Q: What does DFT (PBEsol) give for orthorhombic AlCo2Tb2 (Immm)?
A: The V/N is 17.3 A^3/atom.

Task: estimate the DFT (PBEsol) result for a sheet of Hf3ZrTiSe9Cl (close pair) (remark: doubtful).
Answer: E_vac − E_F 5.01 eV

Q: What does PET-OMat-S (machine-learned potential) give for orthorhombic Al3NbTi2 (Cmmm)?
A: The lowest zone-center optical phonon frequency (negative if imaginary) is 205.7 cm-1.

Q: What does SOGGA11 give for Zn substituting for Cr (site 2 of 3) in Cr2Se3 (P-31c) (1 in 16)?
A: The density of states within about 0.4 eV of the Fermi energy is 0.402 states/eV per atom, the net magnetic moment of the simulation cell (spin only) is 44.01 μB and the maximum local spin moment is 2.880 μB.

Q: What does DFT (r2SCAN) give for trigonal Cu2SrBaSi2 (P-3m1)?
A: The V/N is 23.9 A^3/atom.

Q: What does DFT (r2SCAN) give for As substituting for Te (6-fold site) in CsYZnTe3 (Cmcm) (1 in 18)?
A: The cell parameter a is 4.354 Å, the b lattice parameter is 17.20 Å, the c-axis length is 11.71 Å, the mean dopant–nearest-neighbour distance is 2.418 Å and the change in average atomic volume is -1.047 %.

Task: estimate the hybrid DFT (HSE06) result for the (100) surface of Sc5Al3 (I4/mmm) (10.9 Å film) (remark: doubtful: it includes the strain energy of another functional's geometry).
Answer: surface energy per unit area 1.32 J/m^2

Task: estimate the DFT (LDA) result for the (010) surface plane of monoclinic ReFeCa2O6 (P21/c) (slab thickness = 5.5 Å) (remark: doubtful: it includes the strain energy of another functional's geometry).
Answer: surface energy per unit area 1.40 J/m^2

Q: What does DFT (PBEsol) give for a (100) film of FeNi4 (about 7 Å thick ({211} on the underlying cubic axes), with Pd for the outermost Ni)?
A: The average nearest-neighbor distance ⟨d_NN⟩ is 2.419 Å, the vertical distance between the top and bottom atoms is 6.630 Å and the substituent–host NN distance in the slab is 2.500 Å.

Task: estimate the DFT (PBEsol) result for a neutral F vacancy in FrOsF6 (R-3) (24-atom cell).
Answer: average outward breathing displacement of the defect's nearest neighbours -0.039 Å and largest host-atom relaxation distance 0.202 Å

Task: estimate the DFT (PBEsol) result for neutral interstitial Hf in hexagonal Hf4GeC2S (P-6m2) (pure-element reservoirs, 32-atom supercell) (remark: doubtful).
Answer: E_form 2.58 eV

Task: estimate the PET-OMat-S (machine-learned potential) result for monoclinic Bi2La4AsN2 (C2/m).
Answer: lowest zone-center optical phonon frequency (negative if imaginary) 31.33 cm-1

Task: estimate the DFT (r2SCAN) result for a neutral vacancy on the Ge sublattice (site 2 of 3) in tetragonal AuPt3Sr2Ge4 (P-4m2) (30-atom supercell).
Answer: density of states within about 0.4 eV of the Fermi energy 0.424 states/eV per atom

Task: estimate the GAM result for the (10-11) surface plane of rhombohedral Pd2PtGe4 (R-3m) (slab thickness = 13.5 Å) (remark: doubtful: it includes the strain energy of another functional's geometry).
Answer: surface energy per unit area 0.42 J/m^2

Task: estimate the hybrid DFT (HSE06) result for the (100) surface plane of tetragonal Ga2In2Ca (I4/mmm) (slab thickness = 6.8 Å) (remark: doubtful: it includes the strain energy of another functional's geometry).
Answer: surface energy per unit area 0.57 J/m^2

Task: estimate the HSE03 result for a sheet of ZnRe2O8 (P-3m1) (2 layers).
Answer: conduction band minimum below the vacuum level 4.71 eV

Task: estimate the hybrid DFT (HSE06) result for the (110) surface of Rh5Al (P4/mmm) (7.7 Å film).
Answer: E_vac − E_F 5.14 eV

Q: What does DFT (r2SCAN) give for a Na substitutional on Fe in rhombohedral bismuth iron oxide (R3c) (substitution level 1/8)?
A: The cell parameter a is 5.584 Å, the c-axis length is 13.92 Å, the average distance from the impurity site to the 6 nearest atoms is 2.231 Å and the change in average atomic volume is 0.634 %.

Task: estimate the DFT (PBEsol) result for SrAg2Zn (R3m).
Answer: Debye temperature from elastic constants 186.7 K

Task: estimate the rev-vdW-DF2 result for an isolated sheet of rhombohedral ordered Hf0.25Zr0.75S2 (R-3m) (layer number N = 1).
Answer: conduction band minimum below the vacuum level 5.46 eV

Q: What does DFT (PBEsol) give for Fe4Pt3Ni (P4/mmm)?
A: The cell parameter a is 2.652 Å, the c-axis length is 14.57 Å, the crystal density is 14.05 g/cc, the average nearest-neighbor distance ⟨d_NN⟩ is 2.592 Å and the separation of the closest pair of atoms is 2.491 Å.

Q: What does DFT (r2SCAN) give for a neutral Nb antisite on the Zr site (site 1 of 3) in trigonal Al2NbZr3C2 (P3m1) (32-atom supercell)?
A: The average outward breathing displacement of the defect's nearest neighbours is -0.039 Å and the largest host-atom relaxation distance is 0.157 Å.

Q: What does MEAM (force field) give for the (100) surface plane of monoclinic FeMn2 (C2/m) (slab thickness = 13.0 Å)?
A: The surface energy per unit area is 1.66 J/m^2.

Task: estimate the MGGAC result for a neutral Mo vacancy in VMoMn4 (F-43m) (24-atom cell).
Answer: density of states within about 0.4 eV of the Fermi energy 1.239 states/eV per atom